r2SCAN run on gallium mononitride (space group P63mc, no. 186), substitutional In on the Ga site at a perfect basal ⟨a⟩ screw dislocation, Burgers vector 1/3⟨11-20⟩, line along ⟨11-20⟩, core structure: shuffle set, in the middle of a six-membered ring, one defect per 12.7 Å of line finished: shortest bond length of In at the dislocation core in the 0 charge state = 2.14 Å, Löwdin atomic charge of In at the dislocation core (defect charge state 0) = 1.03 e, distance r from the core center, most stable site, charge state 0 = 1.3 Å, ΔV/V (Voronoi) of its most favorable site in the clean core (q = 0) = 2.1 %
rev-vdW-DF2 run on substitutional Ir at the Si site 3.4 Å below the Si/Ti-terminated TiSi(210) surface, axis convention b < c < a finished: height of Ir relative to the top atomic plane of the clean surface = -3.33 Å, off-site relaxation distance of iridium = 0.07 Å, Ir–Si nearest-neighbour distance = 2.41 Å, Ir–Ti nearest-neighbour distance = 2.50 Å, Bader net atomic charge Q(Ir) = -2.06 e, greatest distance moved by a host atom = 0.07 Å
ωB97M-V//ωB97X-D3(BJ) run on ligand swap between CpMo(CO)2(C3H5) and SiCl4 in the gas phase, forming CpMo(CO)2Cl + SiCl3CH2CHCH2 (remark: not checked against measurements) finished: reaction enthalpy ΔHr (298 K) = 82.7 kJ/mol, Gibbs free energy of reaction at 100 °C and 1 bar = 62.3 kJ/mol, Gibbs free energy of reaction at 200 °C and 1 bar = 57.8 kJ/mol, Gibbs free energy of reaction at 300 °C and 1 bar = 53.3 kJ/mol, Gibbs free energy of reaction at 400 °C and 1 bar = 49.0 kJ/mol
r2SCAN ΔSCF run on amorphous In2O3, In atom (with a share of the trapped electrons; neighbours O at 2.07, 2.19 and 2.27 Å; nearest metal In at 3.05 Å; 4.07 Å from the defect) at interstitial H (charge -1; as a hydroxyl; nearest metals In at 2.6 Å, In at 2.7 Å, In at 2.8 Å, In at 2.8 Å and In at 2.9 Å) (remark: not checked against measurements; a learned potential made the glass; metals trap two of the electrons, and in HSE06 such forms are almost never as stable as charge +1; includes a lasting rearrangement of the glass; without the cell's charged background, about 0.2 eV higher per unit of positive charge) finished: In 3d chemical shift in binding energy, referenced to the average of all In sites in the defect-free film = -0.21 eV
r2SCAN+rVV10 run on clean Ru(0001), gain peak (mostly the C-H stretch of CH3 bonded to C; the higher in wavenumber of 2 such) in the infrared difference spectrum (after less before, reacting groups only, field normal to the surface, 20 cm-1 line width) of the step SiH3(NiPr2) → SiH3* + NiPr2*, cell area 1.0 nm² (remark: such values missed their lab check in r2SCAN+rVV10; the product may have lower forms) finished: ω_harm = 3041 cm-1
HSE06 run on HfZrO4 (space group Pc), Ta on Hf's site next to interstitial H, polar orthorhombic phase, Hf and Zr in alternate (001) planes, charge -1, spin 1/2, about C1 symmetry, nucleus: Zr with 7 O at 2.03 to 2.27 Å, 3.42 Å from the atom with the most spin (remark: hardly checked against measurements for such a metal; the isotropic part is numerically unsure by about 3 MHz; the isotropic part lacks core polarization) finished: ⁹¹Zr principal hyperfine coupling constant of smallest magnitude = -8.42 MHz, ⁹¹Zr principal hyperfine coupling constant of intermediate magnitude = -10.2 MHz, zirconium-91 principal hyperfine coupling (largest in magnitude) = -10.6 MHz
HISS run on ZrSiO4 (space group I41/amd), vacancy of Si, net spin 2 μB at charge 0 and 1 μB at charge -1 (remark: the same atoms are lower as another defect; such values missed their lab check) finished: vertical PL energy, conduction band electron captured by the defect at q = 0 = 2.85 eV, vertical photoionization energy for electron emission from charge state -1 = 6.12 eV, vertical emission energy for radiative capture of a hole by the defect in charge state -1 = 1.29 eV, vertical optical ionization energy, hole to the valence band, initial charge state 0 = 4.57 eV
r2SCAN run on carbon (space group Fd-3m, no. 227), V_C at a 90° Shockley partial, Burgers vector 1/6⟨112⟩, line along ⟨110⟩, glide plane (111), core structure: glide set, with the double-period reconstruction, one defect per 10.1 Å of line (remark: this method missed its lab check in Si) finished: defect–dislocation binding energy at midgap EF, q = 0 at the core and q = -1 in the bulk, positive for attraction = 2.75 eV, defect–dislocation interaction energy at defect charge q = +1, with attraction counted as positive = 2.71 eV, defect–dislocation interaction energy at defect charge q = 0, with attraction counted as positive = 3.13 eV, defect–dislocation interaction energy at defect charge q = -1, with attraction counted as positive = 2.64 eV, defect–dislocation interaction energy at defect charge q = -2, with attraction counted as positive = 3.34 eV
r2SCAN run on InSb:Mg (F-43m, N_Mg = 9.0×10²⁰ cm⁻³, 6.25% of In sites), neutral dopant repeated periodically, cell clamped at the dopant-free r2SCAN+rVV10 lattice, SO coupling ignored (remark: not checked against measurements) finished: root-mean-square matrix element for hole scattering by dopants, multiplied by the cell volume, at wavevector transfer 0.68 Å⁻¹ and 0.27 eV from the band edge = 30 eV Å³
r2SCAN run on nickel monosilicide (space group Pnma, no. 62), free-standing (010) nanofilm (thickness 3 nm), 18-atomic-layer slab, ordered N adsorption on the top side at a coverage of 3.5 × 10¹⁴ atoms/cm², conduction along [001] at 300 K (remark: not checked against measurements) finished: ballistic-limit G/W (chemical potential shift Δμ = -0.2 eV) = 13.3 G₀/nm, ballistic-limit G/W (chemical potential shift Δμ = -0.1 eV) = 13.8 G₀/nm, ballistic-limit G/W (chemical potential shift Δμ = +0.1 eV) = 13.9 G₀/nm, ballistic-limit G/W (chemical potential shift Δμ = +0.2 eV) = 14.3 G₀/nm
LAK with a full core hole on r2SCAN geometries run on amorphous In-Zn-O with In:Zn = 1:1, O atom (neighbours In at 2.12 Å (which has 5 O), In at 2.14 Å (6 O), In at 2.16 Å (5 O)), quenched sample no. 7, free of defects, convolved with a 1 eV broadening function, energies calibrated on the observed peak of ZnO (remark: not checked against measurements; a learned potential made the glass) finished: O K-edge absorption cross section at the 1st of 3 peaks = 1.00 Mb, O K-edge XANES peak height (absolute cross section, 2nd of 3 peaks) = 0.64 Mb, σ_peak (O K-edge XAS, peak 3 of 3) = 0.66 Mb
r2SCAN+rVV10 run on fluorinated monoclinic HfO2(-111), with 18.3 F per nm², surface Hf atom (bonded to 4 F and 4 O; 2.2 Å below the adsorbate-free surface's top heavy atom; one of 2 alike) beside intact adsorbed acetone, coverage 0.76 per nm² (remark: the surface is metastable, as it has a lower form; a bond of the surface opens) finished: minimum bond distance r_min(Hf–F) = 1.91 Å, longest Hf-F bond distance = 2.25 Å, minimum bond distance r_min(Hf–O) = 2.08 Å, longest Hf-O bond distance = 2.40 Å
HSE06 run on β-trisilicon tetranitride (space group P63/m, no. 176), B atom occupying a Si lattice site neighboring a C atom occupying a N lattice site, 3-fold Si-coordinated N site, mean distance 1.73 Å, total magnetic moment 1 μB for q = +1 and 0 μB for q = 0 (remark: other motions may carry the capture; from an extrapolated curve; such barriers missed their lab check, and real ones can be far lower) finished: Marcus barrier for conduction-band electron capture by the +1 charge state = 1.24 eV
HSE06 on r2SCAN geometries run on amorphous mixed oxide of indium, gallium and zinc in the atomic proportions 1:1:2, In atom (bonded to 6 O at 2.10 to 2.29 Å), quenched sample no. 8, free of defects (remark: such values missed their lab check, which had only other elements; a learned potential made the glass) finished: QCC C_Q for In-115 = -160 MHz
rev-vdW-DF2 run on bare Ni(111), ordered monolayer of the amine C12H27N (R-NH2 → RNH2*, R = dodecyl), 5.5 molecules per nm², 2 per cell (remark: this kind of calculation missed its lab check; such changes were mostly too negative) finished: work-function modification Δϕ due to the coating = -3.43 eV
r2SCAN ΔSCF run on amorphous In-Ga-O with In:Ga = 2:1, Ga atom (neighbours O at 1.81, 1.86, 1.92 and 1.97 Å; nearest metal Ga at 2.85 Å; 3.72 Å from the defect) at an O vacancy (charge +2; the missing O was bonded to 2 In and 1 Ga; nearest metals Ga at 2.0 Å, In at 2.3 Å, In at 2.5 Å, Ga at 2.7 Å and In at 3.0 Å) (remark: not checked against measurements; a learned potential made the glass; without the cell's charged background, about 0.2 eV higher per unit of positive charge) finished: Ga 2p chemical shift in binding energy, referenced to the average of all Ga sites in the defect-free film = 0.39 eV
PBEsol ΔSCF on r2SCAN geometries run on germanium-I, substitutional Ga neighboring substitutional Si, at the measured lattice, charge -1, atom: Ge with 1 Ga at 2.43 Å and 3 Ge at 2.44 to 2.45 Å, 2.4 Å from the defect (remark: such values missed their lab check; one k-point can split like atoms by about 0.3 eV) finished: Ge 2p core-level shift relative to the perfect crystal = -0.47 eV
B3LYP-D4/C-PCM run on first intermediate in the aqueous cleavage of the Si-Si bond of Si(OH)3-SiH2PH2 (a cluster model of phosphorus-doped silicon) by water, 3 further explicit waters, in pure water, associative path; at this point: adduct finished: d(Si–Si) for the bond to the leaving group = 2.347 Å
r2SCAN-D4//ωB97X-D3(BJ) run on gas-phase oxygen transfer IrCp + N2O → IrOCp + N2 (remark: the same calculation in ωB97M-V missed its lab check on activation energies; strong spin-orbit coupling is left out) finished: ΔH‡ (298 K, triplet path, vs. separated reactants) = -139.3 kJ/mol
dielectric-dependent range-separated hybrid r2SCAN run on single Ni adatom on a free-standing 2H-WSe2 monolayer biaxially strained by −2% (compressive) (remark: such values missed their lab check) finished: transition level ε(+1/0) measured from the VBM = 0.45 eV, transition level ε(+1/0) measured down from the CBM = 2.21 eV, defect level ε(+1/0) with respect to the vacuum level = -5.24 eV
DD-PBE0 on HSE06 geometries run on wurtzite aluminium nitride, Sc atom occupying an Al lattice site neighboring a Zr atom occupying an Al lattice site, charge 0, spin 1/2, about C1 symmetry, nucleus: Zr with 4 N at 2.04 to 2.12 Å, part of the defect and with the most spin finished: integrated spin magnetization in the atom's Voronoi volume = 0.321 electrons
ωB97M-V//ωB97X-D3(BJ) run on the gas-phase dissociative ionization e⁻ + Pt(CO)3(NMe3) → Pt(CO)2(NMe3) + CO⁺ + 2 e⁻ (remark: not checked against measurements) finished: thermochemical threshold at 0 K = 14.90 eV
PBEsol ΔSCF on HSE06 geometries run on HfO2 on Si(001) with an interfacial SiO2 layer, Si atom (bonded to 4 O at 1.61 to 1.62 Å; 2.6 Å from the defect's centre; 2.7 Å into the amorphous SiO2 from the Si/SiO2 interface at the channel's lower face) at an O vacancy (charge 0; 2.5 Å into the amorphous SiO2 from the Si/SiO2 interface at the channel's lower face) in a stack (remark: atoms' shifts narrowly missed their lab check; one small model of the interface; atoms move off their sites; the frozen core made Si's shifts 12% too large in test molecules; includes this model's interface dipole) finished: Si 2p XPS chemical shift from the mean binding energy inside the defect-free silicon = 3.64 eV, Si 2p core-level shift in the initial-state approximation, relative to the average for atoms inside the silicon in the absence of the defect = 1.67 eV, total minus initial-state Si 2p binding energy shift, both relative to the interior average of the defect-free Si = 1.97 eV
HSE06 on r2SCAN geometries run on amorphous Ga2O3, O atom (bonded to 3 Ga; 2.75 Å from the defect) at interstitial H (charge +1; as a hydroxyl; nearest metals Ga at 2.4 Å, Ga at 2.4 Å, Ga at 2.6 Å, Ga at 2.7 Å and Ga at 3.4 Å) (remark: such values missed their lab check; a learned potential made the glass) finished: ¹⁷O quadrupolar coupling constant C_Q = 6.42 MHz
rev-vdW-DF2 run on decomposition of surface-bound CH3CH2I to surface-bound CH3CHI and H on Rh(111) with 3.0 coadsorbed PF3 per nm², surface cell area 1.01 nm² (remark: this method missed its lab check on clean surfaces' barriers; the barrier may be too high, as the path starts above the reactants' lowest state; only an estimate, as no saddle converged; a reactant or product has no intact minimum; further bonds break past the saddle) finished: reaction barrier measured from the adsorbed reactant = 0.81 eV
dielectric-dependent r2SCAN hybrid on r2SCAN geometries run on SiC (space group P63mc), Si on C's site at the C core of the basal 90° Shockley partial, 4H polytype, Burgers vector 1/3⟨1-100⟩, line along ⟨11-20⟩, glide plane (0001), core structure: glide set, with the single-period reconstruction, one defect per 12.3 Å of line (remark: the same calculation in r2SCAN missed its lab check in Si; the clean core has a lower form, which was corrected for) finished: defect–dislocation interaction energy at defect charge q = 0, with attraction counted as positive = 2.48 eV
harmonic transition-state theory on r2SCAN+rVV10//rev-vdW-DF2 run on Ta(CH3)3Cl2(ads) → Ta(CH2)(CH3)2Cl2(ads) + H(ads) on Al3Ta(110) (Al termination, Cl precoverage 7.2 nm⁻²), surface cell area 1.4 nm² (remark: the same calculation in rev-vdW-DF2 missed its lab check on clean surfaces' barriers; the surface itself rearranges; the layer rearranges into a lower form than its reference; the layer has a lower arrangement that the search missed; counts from the reactant's rearranged layer; may include a further rebuilding of the surface; a lower path may have been missed; may be too fast, as any rise to the separated fragments isn't counted) finished: log10 of the forward rate constant in s⁻¹ at 200 °C = -4.1, log10 of the forward rate constant in s⁻¹ at 300 °C = -1.2, log10 of the forward rate constant in s⁻¹ at 400 °C = 1.0
RPBE on rescaled r2SCAN geometries run on OsAl (space group Pm-3m, no. 221), Br at a vacancy trap on the Os sublattice, Br with 8 Al and 6 Os neighbors (remark: not checked against measurements; the small cell strains the interstitial, raising its energy) finished: interstitial Br–vacancy binding energy without zero-point correction (positive = attractive) = 5.71 eV, trapping energy of interstitial bromine at the vacancy (positive if trapping is favourable, including r2SCAN zero-point energy) = 5.74 eV
r2SCAN run on amorphous In-Zn-O with In:Zn = 1:2, Zn atom (bonded to 4 O at 1.94 to 2.02 Å), quenched sample no. 7, free of defects (remark: such values missed their lab check; a learned potential made the glass) finished: zinc-67 quadrupolar coupling C_Q = 24.1 MHz, electric-field-gradient (EFG) asymmetry η = 0.42
rev-vdW-DF2 run on migration of the S atom deeper into Ti at its (0001) surface, 1.9 S/nm², most stable site at depth ≤ 2.15 Å → most stable site at 2.15–4.3 Å depth (remark: not checked against measurements; magnetic, but relaxed without spin) finished: effective barrier for the overall process, ZPE not included = 1.34 eV, zero-point energy (ZPE) contribution to the activation barrier = -0.01 eV, frequency factor at 300 °C = 5.3e+12 s⁻¹
optB88-vdW on rev-vdW-DF2 geometries run on clean Ir(111), ordered monolayer of the carboxylic acid C8H8O2 (R-COOH → RCOO* + ½ H2, R = benzyl), Γ = 5.24 molecules nm⁻², 2/cell (remark: this kind of calculation missed its lab check; such changes were mostly too negative; noisy by about 0.05 eV) finished: work-function modification Δϕ due to the coating = -2.05 eV
PBEsol run on TiN (space group Fm-3m), open step along [11-2] on the Ti-ended (111) surface, unreconstructed, one layer high, from the vicinal (7 11 9) surface with terraces 13.4 Å wide, lowest-energy edge termination in PBEsol at midway chemical potentials, whose least coordinated atom is Ti with 3 neighbours, with 1 more N atom per period than the crystal and its terraces would have, for the N atom with 5 neighbours within 2.53 Å finished: z − z_bulk (z along the outward normal of the vicinal surface) = 0.05 Å, mean signed deviation of bond lengths from their bulk values = -2.2 %